Simulation summary

With r²SCAN, we obtain for rhombohedral AgF<sub>6</sub>Hf (R-3) a mean atomic volume of 15.1 A^3/atom. Calculations on rhombohedral Ag<sub>3</sub>Cl<sub>6</sub>Gd (R-3) with PBE+U yield a maximum local spin moment of 6.850 μ_B. With PET-MAD-S 1.6+D3(BJ) (machine-learned potential), we obtain for Lu2CCl2 (R-3m) (+2% uniaxial strain along [1-100]) a mean atomic volume of 20.3 A^3/atom. Calculations on triclinic ordered Hf<sub>0.5</sub>Ti<sub>0.5</sub>Te<sub>2</sub> (P-1) with HSE06+D3(BJ) yield a computed band gap of 0.00 eV. With r²SCAN+D3(BJ), we obtain for trigonal S<sub>4</sub>SeTeTi<sub>3</sub> (P3m1) a N(E) within ~0.2 eV of E<sub>F</sub> of 0.311 states/eV per atom. With PBEsol, we obtain for tetragonal C<sub>5</sub>Nb<sub>2</sub>Si<sub>3</sub> (I-4m2) (-1.2% (001) biaxial strain) a mean atomic volume of 11.6 A^3/atom. Calculations on tetragonal NbO<sub>2</sub> (niobium(IV) oxide) (I4<sub>1</sub>/amd) (-1.5% (001) biaxial strain) with MACE-MPA-0 (machine-learned potential) yield an E<sub>strain</sub> of 9.163 meV atom⁻¹ and an avg. in-plane stress (+ = tension) of -7.903 GPa. Calculations on FePt5 (C2/m) with r²SCAN (remark: doubtful: the run may have ended in a false, metastable or unconverged electronic or spin state) yield a N(E) within ~0.2 eV of E<sub>F</sub> of 1.854 states/eV per atom. With TM, we obtain for trigonal STe<sub>7</sub>V<sub>2</sub>W<sub>2</sub> (P3m1) (-2% (0001) biaxial strain) a net spin moment of 0.15 μB per atom. Calculations on AlCNb<sub>2</sub> MAX phase (P6<sub>3</sub>/mmc) with r²SCAN yield a N(E) within ~0.2 eV of E<sub>F</sub> of 0.366 states/eV per atom. With PBEsol, we obtain for trigonal Mn<sub>3</sub>SeTe<sub>3</sub>Zn (P3m1) (same cell size and shape as Cd<sub>3</sub>ZnSeTe<sub>3</sub>) a maximum local spin moment of 4.385 μ_B and a median ħω of optical transitions of 3.860 eV. Calculations on orthorhombic GeSSe (Ima2) with r²SCAN+D3(BJ) yield a density ρ of 3.657 g/cc, a mean distance to the closest neighbouring atom of 2.277 Å, a unit-cell edge length a of 5.985 Å, a b of 9.168 Å, a c of 6.079 Å and an average Ge-site bond length (4 nearest neighbors) of 2.298 Å. In the lab, GeSSe (α) shows a density of 4 g/cm³. With PBEsol, we obtain for ZrScGa4 (P6/mmm) a N(E) within ~0.2 eV of E<sub>F</sub> of 0.285 states/eV per atom. With r²SCAN, we obtain for Ba2La2O5 (P4/mmm) (on the lattice of Ba2Y2O5) an effective mass of electrons of 0.68 m0. With LDA, we obtain for monoclinic KO<sub>6</sub>Zr<sub>3</sub> (Cm) a computed band gap of 0.00 eV. With LDA, we obtain for orthorhombic AuSeTl (Cmcm) a formation energy from the elements of -0.11 eV per atom. Calculations on monoclinic C<sub>28</sub>H<sub>22</sub>O<sub>2</sub>S<sub>4</sub> (P2<sub>1</sub>/c) with LDA yield an effective mass of electrons of 2.94 m0. With r²SCAN+rVV10, we obtain for GePtS2Te2 (P-3m1) a mean atomic volume of 21.9 A^3/atom. With r²SCAN0, we obtain for cubic CaH<sub>2</sub> (calcium dihydride) (Fm-3m) a computed band gap of 2.00 eV. Calculations on cubic Kr (krypton) (Fm-3m) (external pressure of 4.5 GPa) with rVV10 yield an effective mass of electrons of 0.35 m0. Experimentally, Kr (solid, Fm-3m) at ambient pressure has an electron mass of 0.5 m_e (from Wannier series of methyl iodide impurity, impurity absorption spectra). Calculations on monoclinic Mo<sub>2</sub>O<sub>8</sub>TaW (P2/m) with r²SCAN yield an average Ta-site bond length (6 nearest neighbors) of 2.018 Å. With MACE-MPA-0 (machine-learned potential), we obtain for rhombohedral GdInS<sub>2</sub> (R-3m) a second-order elastic constant C<sub>44</sub> of 13.98 GPa, a Voigt-Reuss-Hill Poisson ratio ν<sub>VRH</sub> of 0.254, a v<sub>L</sub> (polycrystal) of 3.373 km s⁻¹, a transverse elastic wave velocity in the polycrystal of 1.936 km s⁻¹ and a θ<sub>D</sub>^el of 213.7 K. Calculations on monoclinic Al<sub>3</sub>As<sub>3</sub>Ga<sub>3</sub>PSb<sub>2</sub> (Cm) (uniaxial strain ε = +1.5% along [100]) with HSE06 yield a computed lowest direct bandgap of 1.746 eV, a hole eff. mass (directional harmonic avg.) of 0.190 m0, an E<sub>strain</sub> of 1.828 meV atom⁻¹ and a stress along the uniaxial loading direction (positive for tension) of 1.669 GPa. With PET-MAD-S 1.6 (machine-learned potential), we obtain for cubic CHf<sub>3</sub>Mg (Pm-3m) a mean atomic volume of 18.5 A^3/atom.